First-principles data

formula & symmetry & system & theory & remark & surface energy [J/m²] & experiment \\
\hline
stishovite (SiO₂) & P4₂/mnm, no. 136 & (0 0 1)-oriented surface, t_film = 4.0 Å & PBE+D3(BJ) & doubtful: it includes the strain energy of another functional's geometry & 3.2 & SiO2 (amorphous): mean surface energy 0.259 J/m² (296 K, surface in air, HF solution calorimetry) \\
RhAuPb4 & I422 & (100) surface, 10.4 Å film & PET-OMAD-S (machine-learned potential) & - & 0.5 & - \\
antifluorite Be₂B(3 1 1) & - & t_film = 11.0 Å & PET-OMat-S (machine-learned potential) & - & 2.7 & - \\
monoclinic AlNbO₄(1 0 0) & C2/m, no. 12 & t_film = 11.6 Å & r2SCAN & doubtful: it includes the strain energy of another functional's geometry & 1.6 & - \\
TiO₂(101̄1) & P3₁21, no. 152 & t_film = 3.9 Å & PET-OMAD-S (machine-learned potential) & - & 0.5 & TiO2 (rutile, P42/mnm): mean surface energy 2.2 J/m² (calorimetry) \\
Sc₂AlIn₃N₆(0 1 0) & C2/m, no. 12 & t_film = 14.3 Å & PET-MAD-S 1.6 (machine-learned potential) & - & 2.1 & - \\
MoSi2-type Au₂Al(0 0 1) & - & t_film = 13.1 Å & MACE-MPA-0 (machine-learned potential) & - & 1.0 & - \\
Fe2CoPd & P4/mmm & (110) surface, 3.8 Å film & EAM (force field) & - & 1.8 & - \\
hexagonal NbSi₂(0001) & - & t_film = 8.8 Å & r2SCAN & doubtful: it includes the strain energy of another functional's geometry & 2.3 & - \\
Te₂GeO₆(0 1 0) & P2₁/c, no. 14 & t_film = 13.8 Å & PBEsol & - & 0.8 & - \\
β-Si₃N₄(0001) & P6₃/m, no. 176 & t_film = 4.4 Å & vdW-DF-cx & doubtful: it includes the strain energy of another functional's geometry & 3.3 & Si3N4 (phase not stated): mean surface energy 1.8 J/m² (clean powder) \\
MgSiO₃(1 0 0) & C2/m, no. 12 & t_film = 18.9 Å & rigid-ion Morse (force field) & - & 0.9 & - \\
TaNiAl₂(1 0 0) & I4̄m2, no. 119 & t_film = 5.6 Å & PET-OMat-S (machine-learned potential) & - & 1.9 & - \\
Mg₃Cd₃S₃Te₂Se(101̄0) & P31m, no. 157 & t_film = 19.5 Å & RPBE & doubtful: it includes the strain energy of another functional's geometry & 0.2 & - \\
CaFCl & P63/mmc & (11-20) surface, 5.9 Å film & PBE+D3(BJ) & doubtful: it includes the strain energy of another functional's geometry & 0.8 & - \\
PdNi & R-3m & (10-10) surface, 3.8 Å film & MACE-MPA-0 (machine-learned potential) & - & 1.6 & - \\
AgBiS(0 1 0) & Pnma, no. 62 & t_film = 8.8 Å & PBEsol & doubtful: it includes the strain energy of another functional's geometry & 0.4 & - \\
SnPbS₂(1 1 0) & P4/mmm, no. 123 & t_film = 8.8 Å & vdW-DF-cx & doubtful: it includes the strain energy of another functional's geometry & 0.5 & - \\
PbZnO₂(0 1 0) & P2₁/m, no. 11 & t_film = 16.5 Å & SCAN & doubtful: it includes the strain energy of another functional's geometry & 0.4 & - \\
PtNi₂(101̄1) & P3̄m1, no. 164 & t_film = 6.4 Å & PBE & doubtful: it includes the strain energy of another functional's geometry & 2.4 & - \\
Sr₂F₃Cl(112̄0) & R3m, no. 160 & t_film = 6.3 Å & PBEsol+D3(BJ) & - & 0.8 & - \\
MgIr2Si & Fm-3m & (110) surface, 6.3 Å film & optB88-vdW & doubtful: it includes the strain energy of another functional's geometry & 1.3 & - \\
Na2HCl & R-3m & (11-20) surface, 3.7 Å film & PBEsol & - & 0.3 & - \\
γ-TiCu(1 0 1) & - & t_film = 11.1 Å & r2SCAN & - & 2.4 & - \\
corundum-type Ga₂O₃(0001) & - & t_film = 6.7 Å & MACE-MPA-0 (machine-learned potential) & - & 0.9 & - \\
Ga₂Al₂PN₃(1 1 0) & Fmm2, no. 42 & t_film = 4.8 Å & SevenNet-l3i5 (machine-learned potential) & - & 1.3 & - \\
Ru2NiSi6 & Immm & (100) surface, 7.7 Å film & PBEsol & doubtful: it includes the strain energy of another functional's geometry & 1.5 & - \\
Mg₄ZnO₅(1 0 0) & C2/m, no. 12 & t_film = 17.2 Å & MACE-MPA-0+D3(BJ) (machine-learned potential) & - & 3.2 & - \\
monoclinic ZrO₂(0 0 1) & - & t_film = 10.6 Å & r2SCAN & doubtful: it includes the strain energy of another functional's geometry & 1.6 & ZrO2 (monoclinic, P21/c): mean surface energy 2.9 J/m² (surface enthalpy, hydrated surface, averaged over facets, calorimetry on nanoparticles) \\
MgCdZnO₃(112̄0) & P3m1, no. 156 & t_film = 4.6 Å & MACE-MPA-0 (machine-learned potential) & - & 1.2 & - \\
WMo(1 0 0) & Cmmm, no. 65 & t_film = 7.9 Å & EAM (force field) & - & 2.8 & - \\
inverse Heusler Fe₂NiSi(1 1 0) & - & t_film = 3.9 Å & PBEsol & - & 2.2 & - \\